[r2SCAN+D3(BJ)] ordered Hf0.5Ti0.5Pd2Al (space group P-6m2): volume per atom = 16.1 Å^3/atom
[HSE06+D3(BJ)] Ta2WVS8 (space group Pmm2), Te substituting for S (next to 1 Ta and 2 V), 1 in 16: total spin moment m_s of the cell = 4 μ_B, largest local magnetic moment (spin contribution) = 1.579 μ_B
[PBEsol] RuCo2Al, film with its surfaces parallel to the (110) planes, thickness ~8 Å, Pt replacing the outermost Al atoms: net magnetic moment μ = 1.07 μB/atom
[r2SCAN+D3(BJ)] ordered Cd0.6Zn0.4S (space group Cm), gallium incorporated on the cadmium sublattice (Ga_Cd) (site 2 of 3), substitution level 1/9 (remark: doubtful): ΔE_sub = 0.99 eV
[TASK] CsVO3 (space group Pbcm), (010) surface, 18.2 Å film: ionisation energy = 6.15 eV
[PBE0] SrAgAuSnSe4 (space group C2): calculated bandgap energy = 1.96 eV
[r2SCAN+SOC] MoPt2-type WPt2, (010) slab, film thickness 3.9 Å: work function Φ = 5.41 eV
[HSE06] Y6In5Ga (space group C2/m): D(E) averaged from about 0.4 eV below to about 0.4 eV above E_F = 0.436 states/eV per atom
[PBEsol] TiTa4W5 (space group P4/mmm), (110) slab, film thickness 6.8 Å: work function Φ = 4.87 eV
[r2SCAN-L] V3CrMn (space group Cmcm), (001) slab, film thickness 6.1 Å: work function Φ = 4.74 eV
[r2SCAN] Ba2CaNbO6 (space group C2/m), (010) slab, film thickness 5.9 Å: D(E) averaged from about 0.2 eV below to about 0.2 eV above E_F = 0.887 states/eV per atom
[HSE06] BiSb3S6 (space group P21/m), arsenic incorporated on the antimony sublattice (As_Sb) (site 1 of 3), 5.56% As-doped: calculated maximum gap around the Fermi energy = 1.508 eV, calculated occupied-unoccupied gap = 1.508 eV
[PBEsol] half-Heusler VCoGe, neutral germanium-on-vanadium antisite (Ge_V), simulation box of 24 atoms: total spin moment m_s of the cell = 0.942 μ_B, largest local magnetic moment (spin contribution) = 0.072 μ_B
[r2SCAN+rVV10] ordered Mg0.25Hg0.25Zn0.5S (space group I-42m), copper incorporated on the mercury sublattice (Cu_Hg), substitution level 1/4 (remark: doubtful: the moment doesn't fit the electron count, so bands are partly filled on this k-mesh): total spin moment m_s of the cell = 0.786 μ_B, largest local magnetic moment (spin contribution) = 0.336 μ_B
[HSE06] SrAu2AgZn2 (space group P-3m1), (10-10) slab, film thickness 7.7 Å: calculated bandgap energy = 0.00 eV
[PBEsol] Co6AgCu7 (space group Amm2), aluminum incorporated on the cobalt sublattice (Al_Co) (site 6 of 6), 16.7% Al-doped: a-axis lattice constant = 4.105 Å, lattice parameter b = 2.567 Å, lattice constant c = 30.65 Å, mean distance between the dopant and its 12 nearest neighbours = 2.533 Å, ΔV_atom/V_atom = 1.626 %